compound & system & theory & remark & result \\
\hline
gas-phase AsH3 fragmenting into AsH2 and atomic hydrogen & - & PBE0-D3(BJ)//ωB97X-D3(BJ) & not checked against measurements & bond dissociation energy (BDE) at 0 K 3.04 eV \\
near-interface regular oxygen atom, a-SiO2 on a-InGaZnO4, model no. 2 & 1.2 Å into the amorphous InGaZnO4 from interface 1, total charge +1, reaction: O-H → H on another O, sought towards the channel's middle & DFT (r2SCAN) & one path at one site in one model; not checked against measurements & ΔE‡ (forward) 0.04 eV; activation energy of the reverse reaction 0.04 eV; ΔE_rxn 0.00 eV \\
BHCl on the (111) surface of iridium & - & RPBE//rev-vdW-DF2 & the same calculation in rev-vdW-DF2 missed its lab check & E_form (ref. BH3(g), HCl(g), H2(g)) -1.75 eV \\
SiH3SiH2 on acac-precovered Ru(0001) (1.9 acac/nm²) & 1.59 nm² cell, acac: acetylacetonate & r2SCAN+rVV10//rev-vdW-DF2 & the same calculation in rev-vdW-DF2 missed its lab check on clean surfaces; an adsorbate has partly split; an adsorbed state may be short-lived; the clean surface's cell may differ in width & E_ads − E_ads(clean surface), positive if weaker 0.45 eV \\